Relaxed structures from a DFT study of Cu on Zn's site at the perfect screw dislocation in ZnSe (F-43m)

They can include metastable forms and reference structures, such as a clean host or a free molecule. Learned potentials proposed many of the starting structures, and made any amorphous part.

The defect in the dipole's cell (CuSe288Zn287, net moment 1 μB), relaxed in r2SCAN:
576
Lattice="21.2817 -19.6264 2.0022 20.5827 19.6264 -2.0039 0 0 16.0278" pbc="T T T"
Zn 30.061 10.236 -0.952
Se 13.797 9.331 -0.807
Zn 13.81 6.878 -0.693
Se 27.726 9.469 -0.741
Se 20.76 9.394 -0.558
Zn 16.111 10.154 -0.645
Zn 23.066 10.239 -0.585
Se 16.109 12.604 -0.641
Zn 25.376 13.526 -0.619
Se 18.461 6.091 -0.522
Se 25.415 6.19 -0.545
Zn 20.762 6.941 -0.488
Se 23.065 12.693 -0.535
Zn 18.411 13.446 -0.528
Zn 25.416 3.748 -0.373
Se 18.395 15.897 -0.386
Zn 20.688 16.748 -0.351
Se 23.136 2.878 -0.283
Zn 18.482 3.639 -0.342
Se 20.607 19.196 -0.085
Zn 33.744 0.292 0.005
Zn 23.225 0.436 0.043
Se 20.952 -0.432 0.054
Se 27.812 -0.368 0.109
Zn 16.345 0.344 0.054
Se 14.083 -0.513 0.156
Zn 21.038 -2.88 0.322
Se 5.663 2.922 0.312
Se 25.725 -3.636 0.412
Zn 14.108 -2.932 0.538
Zn 28.069 -2.851 0.488
Zn 35.922 3.588 0.454
Zn 7.932 3.801 0.585
Se 33.616 2.736 0.667
Se 7.966 6.228 0.713
Se 30.411 -6.924 0.787
Zn 11.806 -6.169 0.912
Se 11.801 -3.732 0.938
Zn 31.249 6.94 0.912
Se 10.298 9.397 0.949
Se 32.77 -3.734 1.026
Se 31.231 9.394 1.015
Zn 32.752 -6.163 1.06
Zn 10.313 6.942 1.055
Se 9.47 -6.936 1.166
Se 28.9 6.227 1.243
Zn 12.629 10.17 1.165
Se 12.679 2.724 1.314
Se 14.972 6.046 1.344
Zn 26.554 10.278 1.283
Zn 7.103 -2.853 1.435
Zn 28.862 3.801 1.36
Se 17.279 9.344 1.374
Se 24.242 9.443 1.41
Zn 19.584 10.19 1.443
Se 26.556 12.73 1.361
Zn 14.94 13.415 1.353
Se 4.774 -3.642 1.547
Zn 35.052 -2.945 1.47
Zn 14.982 3.58 1.524
Se 21.94 6.142 1.525
Zn 17.28 6.889 1.461
Zn 24.239 6.993 1.461
Se 19.583 12.644 1.474
Zn 21.887 13.488 1.482
Se 26.593 2.925 1.641
Se 21.865 15.942 1.633
Se 19.672 2.831 1.693
Zn 21.96 3.693 1.7
Se 6.89 -0.377 1.823
Se 35.046 -0.521 1.882
Zn 37.298 0.348 1.942
Zn 2.299 0.437 1.918
Zn 19.787 0.39 2.031
Se 17.515 -0.475 2.079
Se 24.392 -0.395 2.077
Zn 12.789 0.286 2.064
Zn 26.646 0.5 2.069
Se 20.024 -16.793 2.28
Zn 22.313 -15.932 2.266
Se 22.222 -3.684 2.344
Zn 8.994 0.635 2.25
Zn 4.488 3.747 2.328
Se 22.292 -13.484 2.445
Zn 17.569 -2.919 2.361
Zn 24.528 -2.847 2.382
Se 37.13 2.785 2.404
Zn 17.633 -12.733 2.514
Zn 24.592 -12.632 2.504
Zn 19.938 -9.435 2.533
Se 19.936 -6.981 2.507
Zn 22.242 -6.138 2.492
Se 15.277 -3.763 2.533
Se 15.323 -13.573 2.635
Se 17.63 -10.278 2.606
Se 24.596 -10.182 2.559
Se 26.913 -6.893 2.605
Zn 15.287 -6.205 2.636
Se 29.254 -3.624 2.575
Se 9.142 3.008 2.613
Zn 26.908 -9.345 2.682
Zn 12.979 -9.452 2.813
Zn 29.245 -6.087 2.753
Se 31.739 -0.469 2.843
Zn 32.462 3.628 2.762
Se 12.971 -7.005 2.885
Se 32.414 6.088 2.87
Zn 10.651 -2.852 2.97
Zn 31.605 -2.872 2.996
Se 33.908 -7.009 3.1
Se 11.48 6.088 3.106
Zn 30.061 10.236 3.055
Zn 8.303 -6.093 3.208
Se 10.78 -0.453 3.224
Zn 11.526 3.629 3.22
Se 13.794 9.337 3.196
Se 30.074 3.007 3.336
Zn 13.808 6.883 3.312
Zn 27.718 7.026 3.267
Se 27.726 9.469 3.265
Se 8.306 -3.63 3.38
Se 20.76 9.394 3.449
Zn 16.11 10.154 3.363
Zn 23.066 10.239 3.422
Se 16.108 12.604 3.368
Zn 25.375 13.526 3.388
Se 36.222 -3.769 3.479
Se 18.461 6.091 3.485
Se 25.415 6.189 3.462
Zn 20.762 6.941 3.518
Se 23.065 12.693 3.472
Zn 18.411 13.446 3.48
Zn 38.509 -2.918 3.634
Zn 3.584 -2.845 3.585
Se 16.191 2.777 3.58
Zn 25.416 3.746 3.634
Se 18.393 15.896 3.626
Zn 29.913 0.638 3.708
Se 23.136 2.877 3.723
Zn 18.482 3.639 3.665
Zn 20.687 16.747 3.659
Se 38.46 -0.473 3.922
Se 3.463 -0.394 3.889
Zn 5.718 0.5 3.877
Se 20.608 19.195 3.927
Zn 33.747 0.287 3.971
Zn 23.227 0.436 4.048
Zn 40.731 0.393 3.952
Se 20.953 -0.433 4.059
Se 27.812 -0.378 4.126
Zn 16.344 0.343 4.06
Se 23.489 -16.748 4.248
Se 14.083 -0.513 4.162
Zn 18.839 -15.982 4.316
Zn 21.04 -2.881 4.326
Se 5.663 2.922 4.319
Se 18.744 -3.73 4.373
Se 25.715 -3.642 4.422
Se 18.814 -13.53 4.497
Se 25.766 -13.437 4.509
Zn 21.117 -12.682 4.459
Se 21.113 -10.23 4.532
Se 23.419 -6.933 4.508
Zn 18.762 -6.18 4.509
Zn 14.107 -2.932 4.545
Zn 28.047 -2.857 4.52
Zn 35.921 3.588 4.46
Zn 16.46 -9.468 4.624
Zn 23.42 -9.386 4.555
Se 16.457 -7.018 4.628
Zn 25.732 -6.1 4.585
Zn 7.933 3.8 4.593
Zn 14.16 -12.739 4.671
Zn 28.069 -12.599 4.699
Se 28.077 -10.156 4.707
Se 33.617 2.731 4.672
Se 7.966 6.227 4.721
Se 14.144 -10.285 4.789
Se 30.405 -6.934 4.803
Zn 30.412 -9.388 4.919
Zn 11.806 -6.169 4.919
Se 11.801 -3.732 4.945
Zn 31.247 6.94 4.918
Se 10.298 9.393 4.958
Se 31.23 9.394 5.022
Zn 32.743 -6.173 5.072
Se 32.739 -3.735 5.058
Zn 10.314 6.939 5.063
Se 9.469 -6.937 5.173
Se 28.898 6.228 5.25
Zn 12.628 10.17 5.172
Se 12.678 2.724 5.319
Se 14.972 6.045 5.347
Zn 26.554 10.277 5.289
Zn 7.102 -2.854 5.442
Zn 28.861 3.802 5.364
Se 17.278 9.344 5.381
Se 24.243 9.443 5.417
Zn 19.584 10.189 5.45
Se 26.557 12.729 5.367
Zn 14.936 13.418 5.361
Zn 35.042 -2.936 5.468
Zn 14.981 3.579 5.53
Se 21.94 6.141 5.531
Zn 17.28 6.889 5.468
Zn 24.239 6.993 5.467
Se 19.582 12.643 5.482
Zn 21.886 13.487 5.489
Se 4.773 -3.643 5.555
Se 26.592 2.923 5.648
Se 21.862 15.94 5.643
Se 19.671 2.831 5.699
Zn 21.959 3.692 5.706
Se 6.888 -0.377 5.832
Se 35.026 -0.516 5.876
Zn 37.286 0.346 5.945
Zn 2.3 0.437 5.927
Zn 19.786 0.389 6.035
Se 17.514 -0.476 6.085
Se 24.388 -0.396 6.084
Zn 12.788 0.286 6.07
Zn 26.641 0.5 6.081
Se 20.027 -16.792 6.287
Zn 22.315 -15.932 6.273
Zn 8.993 0.633 6.258
Zn 4.488 3.745 6.336
Se 22.217 -3.686 6.351
Zn 17.569 -2.92 6.366
Zn 24.52 -2.848 6.392
Se 37.127 2.782 6.41
Se 22.292 -13.483 6.452
Zn 17.633 -12.733 6.521
Zn 24.592 -12.633 6.512
Zn 19.936 -9.435 6.54
Se 19.934 -6.982 6.514
Zn 22.239 -6.139 6.499
Se 15.277 -3.764 6.539
Se 15.323 -13.573 6.641
Se 17.629 -10.278 6.613
Se 24.594 -10.183 6.566
Se 26.908 -6.897 6.615
Zn 15.287 -6.206 6.642
Se 29.242 -3.631 6.595
Se 9.142 3.006 6.62
Zn 26.906 -9.349 6.69
Zn 12.978 -9.453 6.82
Zn 29.238 -6.095 6.768
Se 31.723 -0.467 6.84
Zn 32.461 3.628 6.764
Se 12.97 -7.006 6.892
Se 32.413 6.088 6.875
Zn 10.652 -2.852 6.977
Zn 31.583 -2.868 7.042
Se 33.903 -7.008 7.108
Se 11.48 6.084 7.114
Zn 30.06 10.236 7.062
Zn 8.303 -6.093 7.215
Se 10.78 -0.453 7.231
Zn 11.525 3.626 7.228
Se 13.796 9.331 7.199
Se 30.071 3.011 7.343
Zn 13.809 6.878 7.318
Zn 27.717 7.027 7.274
Se 27.725 9.47 7.272
Se 8.307 -3.63 7.386
Zn 16.108 10.155 7.369
Zn 23.066 10.238 7.428
Se 16.105 12.606 7.374
Zn 25.376 13.525 7.395
Se 36.204 -3.765 7.484
Se 18.461 6.09 7.491
Se 25.414 6.189 7.468
Zn 20.762 6.94 7.525
Se 20.761 9.393 7.456
Se 23.066 12.691 7.478
Zn 18.408 13.446 7.487
Zn 38.496 -2.92 7.641
Zn 3.582 -2.846 7.593
Se 16.19 2.777 7.586
Zn 25.413 3.747 7.639
Se 18.381 15.896 7.635
Zn 29.901 0.643 7.707
Se 23.134 2.877 7.73
Zn 18.482 3.638 7.672
Zn 20.678 16.746 7.667
Se 38.448 -0.474 7.927
Se 3.461 -0.395 7.899
Zn 5.717 0.499 7.886
Se 20.599 19.194 7.936
Zn 33.731 0.29 7.97
Zn 40.722 0.39 7.959
Se 20.948 -0.433 8.065
Se 27.806 -0.379 8.137
Zn 16.345 0.343 8.067
Zn 23.221 0.436 8.054
Se 14.083 -0.514 8.169
Se 23.489 -16.749 8.255
Zn 18.837 -15.985 8.322
Zn 21.035 -2.881 8.333
Se 5.661 2.92 8.327
Se 18.74 -3.731 8.38
Se 25.706 -3.644 8.431
Se 18.812 -13.533 8.503
Se 25.765 -13.439 8.516
Zn 21.115 -12.684 8.466
Se 21.111 -10.232 8.54
Se 23.415 -6.935 8.516
Zn 18.76 -6.181 8.516
Zn 28.036 -2.858 8.538
Zn 35.918 3.586 8.465
Zn 16.459 -9.469 8.631
Zn 23.418 -9.388 8.563
Se 16.455 -7.019 8.635
Zn 25.727 -6.102 8.595
Zn 14.108 -2.933 8.552
Zn 7.931 3.797 8.6
Zn 14.158 -12.74 8.677
Zn 28.069 -12.602 8.706
Se 28.075 -10.159 8.715
Se 33.613 2.73 8.677
Se 7.965 6.224 8.728
Se 14.143 -10.286 8.796
Se 30.402 -6.94 8.813
Zn 30.411 -9.394 8.929
Zn 11.806 -6.17 8.926
Zn 31.246 6.94 8.924
Se 11.801 -3.733 8.951
Se 10.297 9.387 8.966
Se 31.23 9.394 9.029
Zn 32.738 -6.176 9.083
Se 32.726 -3.738 9.09
Zn 10.313 6.934 9.071
Se 9.47 -6.937 9.18
Zn 12.63 10.155 9.176
Se 12.678 2.723 9.327
Se 28.896 6.23 9.257
Zn 26.553 10.278 9.296
Zn 7.104 -2.854 9.449
Zn 28.855 3.804 9.368
Se 14.972 6.044 9.355
Se 17.278 9.343 9.386
Se 24.242 9.443 9.424
Se 26.557 12.73 9.374
Zn 14.933 13.419 9.368
Zn 35.031 -2.936 9.481
Zn 14.982 3.579 9.537
Se 21.939 6.141 9.538
Zn 17.28 6.888 9.474
Zn 24.238 6.993 9.474
Zn 19.584 10.188 9.456
Se 19.583 12.642 9.486
Zn 21.887 13.486 9.495
Se 4.775 -3.643 9.561
Se 21.864 15.94 9.644
Se 19.67 2.83 9.707
Se 26.588 2.925 9.654
Zn 21.958 3.692 9.714
Se 6.89 -0.378 9.838
Se 35.012 -0.513 9.878
Zn 2.293 0.434 9.935
Zn 37.275 0.345 9.951
Zn 19.786 0.389 10.044
Se 17.513 -0.476 10.093
Se 24.38 -0.396 10.089
Zn 12.789 0.285 10.077
Zn 26.631 0.502 10.088
Se 20.023 -16.794 10.294
Zn 22.312 -15.934 10.28
Zn 8.994 0.633 10.265
Zn 4.485 3.743 10.343
Se 22.21 -3.688 10.358
Zn 17.569 -2.92 10.374
Zn 24.511 -2.848 10.399
Se 37.124 2.782 10.416
Se 22.29 -13.486 10.459
Zn 17.631 -12.735 10.528
Zn 24.59 -12.636 10.519
Zn 19.935 -9.437 10.547
Se 19.931 -6.984 10.522
Zn 22.236 -6.141 10.507
Se 15.277 -3.764 10.547
Se 15.321 -13.575 10.648
Se 17.627 -10.28 10.62
Se 24.591 -10.186 10.573
Se 26.904 -6.901 10.623
Zn 15.287 -6.206 10.65
Se 29.231 -3.638 10.604
Se 9.142 3.006 10.628
Zn 26.903 -9.352 10.697
Zn 12.978 -9.453 10.827
Zn 29.234 -6.1 10.778
Zn 32.46 3.625 10.769
Se 12.97 -7.006 10.899
Se 31.718 -0.503 10.931
Se 32.412 6.086 10.882
Zn 10.652 -2.853 10.984
Se 33.908 -7.027 11.106
Zn 31.576 -2.909 11.1
Se 11.48 6.084 11.122
Zn 30.061 10.236 11.069
Zn 8.304 -6.093 11.222
Se 10.781 -0.454 11.238
Zn 11.526 3.626 11.235
Se 13.796 9.33 11.209
Se 30.069 3.007 11.342
Zn 13.809 6.877 11.326
Zn 27.715 7.03 11.28
Se 27.725 9.472 11.279
Se 8.308 -3.63 11.393
Zn 16.109 10.154 11.375
Zn 23.066 10.239 11.435
Se 16.108 12.604 11.376
Zn 25.376 13.526 11.402
Se 36.185 -3.764 11.499
Se 18.461 6.091 11.499
Se 25.413 6.19 11.475
Zn 20.762 6.941 11.532
Se 20.76 9.393 11.463
Se 23.066 12.692 11.485
Zn 18.411 13.445 11.492
Zn 3.584 -2.847 11.598
Se 16.191 2.777 11.594
Zn 25.412 3.748 11.647
Se 18.392 15.895 11.632
Zn 38.482 -2.921 11.652
Zn 29.88 0.644 11.708
Se 23.134 2.877 11.738
Zn 18.482 3.638 11.679
Zn 20.686 16.746 11.668
Se 38.433 -0.475 11.937
Se 3.462 -0.396 11.903
Zn 5.718 0.499 11.891
Se 20.604 19.194 11.937
Zn 33.747 0.288 11.983
Zn 40.711 0.388 11.968
Se 20.948 -0.433 12.074
Se 27.791 -0.385 12.134
Zn 16.345 0.343 12.074
Zn 23.221 0.436 12.063
Se 14.084 -0.514 12.177
Se 23.485 -16.751 12.263
Zn 18.835 -15.986 12.329
Zn 21.036 -2.881 12.343
Se 5.661 2.921 12.334
Se 18.741 -3.731 12.388
Se 25.696 -3.645 12.434
Se 18.811 -13.534 12.51
Se 25.762 -13.441 12.523
Zn 21.114 -12.685 12.473
Se 21.11 -10.233 12.547
Se 23.413 -6.936 12.523
Zn 18.76 -6.181 12.524
Zn 35.919 3.587 12.473
Zn 16.459 -9.469 12.639
Zn 23.417 -9.389 12.57
Se 16.455 -7.02 12.643
Zn 25.725 -6.102 12.603
Zn 14.108 -2.932 12.559
Zn 28.027 -2.87 12.555
Zn 7.932 3.798 12.607
Zn 14.158 -12.741 12.684
Zn 28.066 -12.605 12.714
Se 28.072 -10.163 12.722
Se 33.614 2.729 12.682
Se 7.965 6.225 12.735
Se 14.142 -10.287 12.803
Se 30.4 -6.95 12.818
Zn 30.406 -9.4 12.936
Zn 11.806 -6.169 12.933
Zn 31.248 6.94 12.931
Se 11.802 -3.733 12.959
Se 10.299 9.389 12.974
Se 31.231 9.394 13.036
Zn 32.746 -6.217 13.085
Se 32.71 -3.798 13.131
Zn 10.313 6.936 13.078
Se 9.47 -6.936 13.187
Zn 12.633 10.156 13.189
Se 12.679 2.723 13.335
Se 28.897 6.233 13.261
Zn 26.553 10.278 13.305
Zn 28.854 3.809 13.365
Se 14.972 6.045 13.363
Se 17.278 9.344 13.393
Se 24.242 9.443 13.431
Se 26.557 12.73 13.382
Zn 14.94 13.416 13.372
Zn 34.996 -2.95 13.508
Zn 7.104 -2.854 13.455
Zn 14.982 3.579 13.544
Se 21.94 6.141 13.546
Zn 17.28 6.889 13.482
Zn 24.239 6.993 13.481
Zn 19.584 10.19 13.463
Se 19.583 12.643 13.493
Zn 21.887 13.487 13.502
Se 4.775 -3.643 13.567
Se 19.671 2.831 13.714
Se 26.59 2.926 13.66
Zn 21.959 3.692 13.722
Se 21.865 15.941 13.651
Se 6.89 -0.377 13.845
Se 34.988 -0.523 13.904
Zn 2.296 0.437 13.939
Zn 37.256 0.337 13.965
Se 17.514 -0.475 14.101
Se 24.383 -0.396 14.098
Zn 12.789 0.286 14.084
Zn 19.787 0.39 14.052
Zn 26.635 0.502 14.092
Se 20.02 -16.796 14.302
Zn 22.31 -15.935 14.287
Zn 8.994 0.634 14.272
Zn 4.487 3.747 14.349
Se 22.215 -3.686 14.367
Zn 17.569 -2.919 14.382
Zn 24.519 -2.849 14.41
Se 37.12 2.778 14.424
Se 22.29 -13.485 14.466
Zn 17.632 -12.734 14.535
Zn 24.591 -12.633 14.526
Se 19.933 -6.983 14.529
Zn 22.238 -6.139 14.515
Se 17.628 -10.28 14.627
Se 24.595 -10.182 14.58
Zn 19.936 -9.436 14.554
Se 26.914 -6.891 14.626
Se 15.277 -3.764 14.554
Se 29.272 -3.606 14.575
Se 9.142 3.007 14.635
Se 15.322 -13.574 14.655
Zn 26.907 -9.343 14.704
Zn 15.287 -6.206 14.657
Zn 12.979 -9.453 14.834
Zn 29.242 -6.058 14.769
Zn 32.473 3.632 14.776
Se 12.971 -7.006 14.907
Se 32.416 6.09 14.889
Zn 10.652 -2.852 14.991
Se 33.914 -7.028 15.124
Cu 31.602 -2.945 15.068
Se 31.711 -0.607 15.094
Se 11.48 6.085 15.129
Zn 8.303 -6.093 15.229
Se 10.781 -0.453 15.244
Zn 11.526 3.627 15.243
Se 30.077 3.03 15.341
Zn 27.718 7.026 15.289
Se 8.307 -3.63 15.4
Se 36.218 -3.769 15.492
Zn 3.584 -2.846 15.605
Se 16.191 2.778 15.602
Zn 38.505 -2.92 15.65
Zn 29.899 0.682 15.703
Se 38.449 -0.474 15.935
Se 3.463 -0.394 15.909
Zn 5.718 0.501 15.898
Zn 40.722 0.391 15.969
Se 23.487 -16.749 16.269
Zn 18.832 -15.988 16.337
Se 18.743 -3.73 16.396
Se 18.811 -13.535 16.517
Se 25.766 -13.437 16.53
Zn 21.114 -12.684 16.48
Se 23.421 -6.931 16.529
Zn 18.762 -6.179 16.531
Se 21.113 -10.232 16.553
Zn 16.461 -9.467 16.645
Zn 23.42 -9.385 16.576
Se 16.457 -7.018 16.65
Zn 25.734 -6.094 16.604
Zn 14.162 -12.737 16.692
Zn 28.07 -12.597 16.719
Se 28.079 -10.153 16.727
Se 14.144 -10.284 16.81
Zn 30.413 -9.377 16.937
